{"compound": "Ca3AsBr3", "space_group": "Pm-3m", "method": "r2SCAN+rVV10 and r2SCAN", "mean longitudinal polar phonon [meV]": 28}